First-principles data

At the r2SCAN level, tetragonal triniobium aluminide [P4/mmm, #123] (+3% [110]/[001] shear strain) (remark: doubtful) shows an avg. Fermi velocity vF of 3.495 10⁵ m/s.
At the optB88-vdW level, HfScIr2 [P42/mmc] (remark: doubtful: the cells may differ in a second way, such as a distortion that only some of them made, so their differences needn't come from the stated change) shows an average DOS within approximately ±0.4 eV of the Fermi level of 0.698 states/eV per atom.
At the r2SCAN+D3(BJ) level, monoclinic C₅H₁₀F₆N₂O₄Se₂ [P2₁/c, #14] shows an average electron effective mass of 6.19 mₑ.
At the PBEsol+SOC level, tetragonal cerium fluorosulfide [P4/nmm, #129] shows a total magnetic moment per atom of 0.28 μ_B/atom.
According to PBEsol, PbZn5Se4Te2 [P3m1] has a heat of formation of -0.47 eV per atom.
According to MACE-MPA-0+D3(BJ) (machine-learned potential), COS [R3m] has a heat of formation of -0.66 eV per atom.
According to r2SCAN, tetragonal Sn₂Cr₅V [P-4m2, #115] has an atomic volume of 13.7 Å3/atom.
According to PBEsol+DMFT, rhombohedral Mn₃Sn₂S₃Se₂ [R3m, #160] (keeping the Sn₂Cd₃S₃Se₂ lattice) has a max. long-lived d moment (PM state) of 4.524 Bohr magnetons and a maximum equal-time d-shell moment of 4.566 Bohr magnetons.
According to PET-OMat-S (machine-learned potential), tetragonal Ni₂W [I4/mmm, #139] has a lowest zone-centre optic mode frequency (negative when imaginary) of 167.1 cm⁻¹.
At the TASK level, Fr3RbCu4 [Pmmm] shows a hole effective mass (harmonic mean over directions) of 0.189 mₑ.
According to SevenNet-l3i5 (machine-learned potential), monoclinic PbSnFe₁₀ [C2/m, #12] (remark: doubtful: it relaxed to a cell whose proportions differ from the given one's by over 8%) has a heat of formation of 0.14 eV per atom.
According to PBEsol, orthorhombic nickel selenate [Cmcm, #63] (remark: not the ground state) has a total magnetic moment per atom of 0.33 μ_B/atom.
According to HSE06, monoclinic Rb₂GeBr₃Cl₂I [Cm, #8] (Cm ordering, 50% unlike pairs) has a median optical transition energy of 8.178 eV.
According to PBEsol, Ca4MgCdP2As2 [Cm] (+0.5% biaxial strain in the (001) plane) has a hole effective mass (harmonic mean over directions) of 0.866 mₑ, an energy difference ΔE with respect to the unstrained lattice of 0.342 meV atom⁻¹ and a mean biaxial stress (tension positive) of 0.517 GPa.
According to PET-MAD-S 1.6 (machine-learned potential), CsCd4Bi3 [P4/mmm] has an atomic volume of 34.0 Å3/atom.
According to PBEsol, tetragonal V₂AuCuAg₄Te₈ [I-4m2, #119] has a heat of formation of -0.13 eV per atom.
At the PBEsol level, cubic CoRh₃ [Pm-3m, #221] (uniaxial [110] strain of -0.75%) shows a theoretical density of 11.88 g cm⁻³, an average nearest-neighbour interatomic distance of 2.612 Å, a distance from rhodium to the closest atom in its first coordination shell of 2.612 Å, a maximum distance from Rh to its first-shell neighbors of 2.633 Å and an average Poisson strain of 0.188 %.
At the RPA@PBEsol level, MoMnFeAl [F-43m] (remark: doubtful: it includes the strain energy of another functional's geometry) shows a heat of formation of -0.18 eV per atom.
According to LDA, cubic RhTiLiGe [F-43m, #216] has a static dielectric constant κ of 30.9.
At the HSE06+D3 level, triclinic C₁₀H₆Se₂ [P-1, #2] shows a maximum distance from C to its first-shell neighbors of 1.437 Å.
According to PET-OMAD-S (machine-learned potential), tetragonal PbGeAs₂ [I-42d, #122] has an atomic volume of 26.3 Å3/atom.
According to rev-vdW-DF2, trigonal VMo₃S₂Se₆ [P3m1, #156] has a heat of formation of -0.60 eV per atom.
According to r2SCAN+D3(BJ), trigonal Al₂Ga₂Se₃S [P3m1, #156] (under 4 GPa) has an atomic volume of 21.7 Å3/atom.
According to PBEsol, trigonal HfMg₄SiO₈ [P3m1, #156] has a threshold energy for strong absorption (10 per micrometer) of 5.651 eV, an optical reflectivity at a wavelength of 589 nm of 8.934 %, a n(589 nm) of 1.853, an extinction coefficient at 589 nm of 0.000, a n(193 nm) of 2.512 and an extinction coefficient at 193 nm of 0.493.